{"formula": "ZrVGe", "sg": "P4/nmm", "xc": "PBEsol", "lowest optical-branch frequency at the BZ center (negative for an imaginary mode) [cm^-1]": 122.8}
{"formula": "Ga2Al2P3Sb", "sg": "C2", "case": "at 6 GPa", "xc": "r2SCAN", "lowest optical-branch frequency at the BZ center (negative for an imaginary mode) [cm^-1]": 89.86}
{"formula": "ordered PtSe₀.₅S₀.₅", "sg": "No. 69", "case": "uniaxially strained by -1.5% along [100]", "xc": "PBEsol", "lowest optical-branch frequency at the BZ center (negative for an imaginary mode) [cm^-1]": 65.33}
{"formula": "RhKSe₂", "sg": "No. 160", "case": "(0001)-plane biaxial strain: +3%", "xc": "HSE06", "lowest optical-branch frequency at the BZ center (negative for an imaginary mode) [cm^-1]": 94.66}
{"formula": "PdAu₅", "sg": "No. 123", "xc": "r2SCAN", "lowest optical-branch frequency at the BZ center (negative for an imaginary mode) [cm^-1]": 40.00}
{"formula": "Ga₂AuPt₃Mg₄", "sg": "No. 5", "xc": "r2SCAN", "lowest optical-branch frequency at the BZ center (negative for an imaginary mode) [cm^-1]": 49.71}
{"formula": "double perovskite La₂MgGeO₆", "case": "uniaxially strained by +2% along [112̄0]", "xc": "PBEsol", "lowest optical-branch frequency at the BZ center (negative for an imaginary mode) [cm^-1]": 16.58, "average high-frequency dielectric constant": 4.782, "long-wavelength index of refraction (isotropic average)": 2.187}
{"formula": "AgCuFr₂O₄", "sg": "No. 38", "case": "uniaxially strained by +2% along [100]", "xc": "r2SCAN", "lowest optical-branch frequency at the BZ center (negative for an imaginary mode) [cm^-1]": 42.18}
{"formula": "Sn₂Si₇C", "sg": "No. 160", "case": "(0001)-plane biaxial strain: -1.5%", "xc": "r2SCAN", "lowest optical-branch frequency at the BZ center (negative for an imaginary mode) [cm^-1]": 51.39}
{"formula": "Pt5Rh", "sg": "P-62m", "xc": "HSE06", "lowest optical-branch frequency at the BZ center (negative for an imaginary mode) [cm^-1]": -25.81}
{"formula": "TaBa₂O₄", "sg": "No. 139", "case": "at a pressure of 2 GPa", "xc": "PBEsol", "lowest optical-branch frequency at the BZ center (negative for an imaginary mode) [cm^-1]": 94.74}
{"formula": "AcTlSe2", "sg": "R-3m", "xc": "PET-OMat-S (machine-learned potential)", "lowest optical-branch frequency at the BZ center (negative for an imaginary mode) [cm^-1]": 34.22}